{"formula": "Nb3Co3GeSi2", "sg": "P-6", "xc": "LDA", "D(E) averaged from about 0.4 eV below to about 0.4 eV above E_F [states/eV per atom]": 0.888, "largest local spin magnetic moment μ_spin [μ_B]": 0.000}
{"formula": "VW3", "sg": "Fm-3m", "case": "neutral W-on-vanadium antisite, 32-atom host supercell", "xc": "PBEsol", "D(E) averaged from about 0.4 eV below to about 0.4 eV above E_F [states/eV per atom]": 0.436}
{"formula": "Ni5Ru3", "sg": "Amm2", "xc": "r²SCAN", "D(E) averaged from about 0.4 eV below to about 0.4 eV above E_F [states/eV per atom]": 1.479, "mixing energy relative to Ru and Ni in the P63/mmc structure [meV per atom]": 127.3}
{"formula": "Mo4InGeC2", "sg": "P-6m2", "case": "Cl substituting for C, 1 in 8", "xc": "LDA", "D(E) averaged from about 0.4 eV below to about 0.4 eV above E_F [states/eV per atom]": 0.567}